DFT results

SrW₃ intermetallic (space group Cmcm) was studied in r2SCAN, where its ρ_calc equals 10.01 g/cm3, its ΔE vs. competing phases equals 96 meV atom⁻¹, its cohesive energy per atom equals 6.33 eV/atom and its DOS at E_F equals 0.51 per eV per atom. Within r²SCAN+rVV10, Li₂₅CaBi₉ intermetallic (space group P6₃/mcm) is found to have a formation energy of -0.6 eV/atom. Within r²SCAN+DMFT at 600 K with a fixed double counting, Mn2Ni3Ga (space group P63/mmc) (double counting: fixed, bands: r2scan, kelvin: 600) is found to have a relative DMFT spectral weight of the magnetic ions at the poorer gap edge (taken as 0 for no gap or a gap set by a wide band) of 0.00 % and a site-averaged persistent magnetic moment μ_Mn in DMFT of 3.67 μB. Within r2SCAN, BaRhO₃ (barium rhodium oxide) (space group Pnma) is found to have a formation energy of -1.9 eV/atom. SrCa₂BiN (strontium calcium bismuth nitride) (space group P4/mmm) was studied in r2SCAN, where its ρ_calc equals 5.17 g/cm3 and its cohesive energy per atom equals 3.75 eV/atom. Within r²SCAN+rVV10, LiCuTe (lithium copper telluride) (space group P6₃mc) is found to have a formation energy of -0.6 eV/atom. Within r²SCANh, Ag₂ZnSiS₄ (space group I-4) is found to have a calculated smallest direct gap of 2.97 eV, a ρ_calc of 4.37 g/cm3 and a ΔE vs. competing phases of -18 meV atom⁻¹. Experimentally, Ag2ZnSiS4 (Pc) has an optical gap of 3.28 eV. Experimentally, Ag2ZnSiS4 (monoclinic, Pc) has a density of 4.366 g/cm³ (calculated from X-ray cell). Zr4Co2In4Sn (space group P2/m) was studied in r2SCAN, where its bulk modulus B equals 101 GPa. Within r²SCAN+rVV10, ZnRuF₇ (zinc ruthenium fluoride) (space group C2/c) is found to have a formation energy of -2.1 eV/atom. W3Be4B4 (space group I4/mmm) was studied in the RPA on the bulk modulus (on r²SCAN's orbitals), where its RPA bulk modulus equals 258 GPa. Ti₂Ni₃Bi₃ intermetallic (space group Fddd) was studied in r²SCAN+rVV10, where its formation energy equals -0.2 eV/atom. GdIBr (space group P63mc) was studied in r²SCAN+rVV10 fit to orders, Monte Carlo, where its magnetic ordering temperature T_ord (total-energy mapping method) equals 313 K. Within r2SCAN, AlPO4 (space group Cmmm) is found to have a ρ_calc of 4.20 g/cm3, a ΔE vs. competing phases of 315 meV atom⁻¹ and a cohesive energy per atom of 5.60 eV/atom. Experiment gives AlPO4 (trigonal, P3121) a density of 2.56 g/cm³ (single crystal, 298 K). MgMoO₄ (magnesium molybdenum oxide) (space group P-42₁m) (no spin) was studied in r²SCAN+U, where its ρ_calc equals 4.67 g/cm3. CrN (space group Pm-3m) was studied in r2SCAN, where its calculated VBM–CBM gap equals 0.0 eV. Sr3LaScN4 (space group Cm) was studied in r2SCAN, where its formation energy equals -1.0 eV/atom. The (001) surface of FeNi4 (space group I4/m) was studied in r2SCAN, where its electron work function equals 4.8 eV. Experimentally, FeNi4 (Fm-3m) has a work function of 5 eV. Within r2SCAN, SrY₃HfN₅ (strontium yttrium hafnium nitride) (space group P2₁/m) is found to have a magnetic moment per atom of 0.0 μB per atom. Within r2SCAN, Ba₂PtSiO₆ (space group Fddd) is found to have a volume of 15 A^3/atom. CoRh₂Be intermetallic (space group P4/mmm) was studied in r2SCAN, where its volume equals 12 A^3/atom. Within HSE06, TiIBr (space group P3m1) is found to have a calculated smallest direct gap of 2.69 eV and a calculated E_g^SOC of 2.46 eV. Within r2SCAN, Ti₃Si₄ (titanium silicide) (space group Cmcm) is found to have a magnetic moment per atom of 0.0 μB per atom. A (0 1 0) slab of Cs₂MgTe₂ (cesium magnesium telluride) (space group Ibam) was studied in r²SCAN+rVV10, where its surface energy per unit area equals 0.2 J m⁻². Nb₁₂Mn₃Fe intermetallic (space group Fm-3) was studied in r2SCAN, where its maximum atomic magnetic moment μ_max equals 3.49 μB, its volume magnetization μ_0M equals 0.34 T, its magnitude of the spin polarisation of the Fermi-level density of states equals 4 % and its E(lowest non-FM order) − E(FM) equals 25 meV per magnetic atom.